DFT results

| crystal | symmetry | system | functional | remark | result | experiment |
|---|---|---|---|---|---|---|
| CoPd3Ge2Si2 | Pm | - | SevenNet-0 (machine-learned potential) | - | energy of formation -0.5 eV per atom | - |
| rhombohedral B$_2$NP (11$\bar{2}$0) | R3m | film thickness 7.2 Å | PBEsol | doubtful: the gap is so narrow that the bands may be crossed or inverted | calculated smallest direct gap 0.729 eV | - |
| trigonal InAlN$_2$ (11$\bar{2}$0) | P3m1 | film thickness 8.3 Å | r²SCAN | - | electron affinity 4.3 eV | - |
| trigonal Ba$_2$SrSi$_6$N$_2$O$_{12}$ | P3 | - | WC | - | hole mass (harmonic mean over directions) 1.957 m_e | - |
| rock-salt TiN | Fm-3m | (001) surface, 16.8 Å film | RPBE | doubtful: it includes the strain energy of another functional's geometry | surface energy 0.9 J/m² | - |
| BiSbSe3 | R3m | sheet, 1 layer | PBE+D3(BJ) | - | cleavage energy 0.4 J/m² | - |
| monoclinic YGaAlN$_3$ | Cc | - | PBEsol | - | bulk modulus 166 GPa | - |
| hexagonal ReFe$_3$ | P6$_3$/mmc | Cr$_\text{Re}$ center, substituted fraction x = 1/6 | PBE | doubtful: the average over energy may be far from the value at the Fermi level itself, and can even change the other way | density of states within about 0.4 eV of the Fermi level 1.089 states/eV per atom | - |
| zinc aluminate spinel | - | - | LDA | - | calculated band gap 3.8 eV | - |
| Rb4PdPtC4 | C2/m | - | PBEsol | - | mean distance from Pd to its 2 nearest neighbours 1.978 Å; mean distance from Pt to its 2 nearest neighbours 1.963 Å | - |
| trigonal Mg$_3$ZnO$_4$ (11$\bar{2}$0) | P3m1 | film thickness 6.4 Å | PBE0@PBE | - | ionization potential 7.3 eV | - |
| InGa2Al2P5 | Pm | - | TPSS | - | hole mass (harmonic mean over directions) 0.290 m_e | - |
| orthorhombic CrSBr (chromium sulfide bromide) | Pmmn | ultrathin sheet, 1-layer | rev-vdW-DF2 | - | mean distance to the nearest neighbour 2.421 Å; height between the outermost atoms 5.638 Å; lattice constant a 3.511 Å; lattice constant b 4.696 Å | - |
| PdNiSi2 | Pmn21 | (010) surface, 21.5 Å film | r²SCAN | - | density of states within about 0.2 eV of the Fermi level 0.331 states/eV per atom | - |
| trigonal YScAlN$_3$ | P3m1 | - | HSE06 | - | calculated widest gap near the Fermi level 1.371 eV; calculated gap between filled and empty levels 1.371 eV | - |
| monoclinic Zn$_3$S$_2$Se (010) | Cc | film thickness 11.4 Å | Stillinger-Weber (force field) | - | surface energy 1.1 J/m² | - |
| rhombohedral Ca$_2$N (dicalcium nitride) | R$\bar{3}$m | - | r²SCAN | doubtful: it includes the strain energy of another functional's geometry | energy of formation -0.9 eV per atom | - |
| HfSiO4 | I41/amd | (110) surface, 4.6 Å film | PBEsol | - | surface energy 1.4 J/m² | - |
| monoclinic MgCdZn$_6$O$_8$ | Cm | - | PBEsol | - | calculated band gap 0.7 eV | - |
| WMo | Cmmm | (010) surface, 11.1 Å film | PBEsol | - | density of states within about 0.2 eV of the Fermi level 0.754 states/eV per atom | - |
| In2S2Se | Cc | - | PBE+D3 | doubtful | density of states within about 0.4 eV of the Fermi level 0.024 states/eV per atom | - |
| Sn$_2$GeSSe$_5$ | - | ultrathin sheet | HSE06 | doubtful | ionization potential 6.5 eV | - |
| In2CO | P3m1 | (11-20) surface, 3.7 Å film | PW91 | - | calculated smallest direct gap 0.888 eV | - |
| GaAlN2 | P3m1 | neutral N vacancy (next to 1 Al and 3 Ga), 36-atom cell, from the pure elements | PBE | - | defect formation energy 4.0 eV | - |
| alpha-tungsten diphosphide (100) | - | film thickness 7.4 Å | optB88-vdW | doubtful: it includes the strain energy of another functional's geometry | surface energy 1.7 J/m² | - |
| hexagonal AlZr (11$\bar{2}$0) | P$\bar{6}$m2 | film thickness 10.8 Å | r²SCAN | - | work function 3.1 eV | - |
| tetragonal BaCdPF (100) | P4/nmm | film thickness 6.6 Å | HSE06 | - | ionization potential 4.1 eV | - |
| orthorhombic SnSi$_2$ (110) | Imma | slab thickness 7.7 Å, H-passivated | rev-vdW-DF2 | doubtful: it includes the strain energy of another functional's geometry | surface energy relative to the bulk and H2 molecules 0.223 J/m² | - |
| monoclinic Zr$_2$Co$_6$Cu$_6$P$_7$ | Pm | - | PBE | - | density of states within about 0.4 eV of the Fermi level 0.557 states/eV per atom; spin polarisation near the Fermi level -1.40 %; largest spin moment on one atom 0.446 μB | - |
| rhombohedral BaHfSbBi (11$\bar{2}$0) | R3m | film thickness 8.8 Å | PBE | - | electron affinity 3.4 eV | - |
| fcc silver (001) | - | film thickness 12.4 Å | SCC-DFTB (tight binding) | - | surface energy 1.2 J/m² | Ag (Fm-3m): mean surface energy = 1.086 J/m² |
| monoclinic AlBN$_2$ (010) | Cm | film thickness 6.7 Å | HSE06@PBE | - | calculated band gap 3.4 eV | - |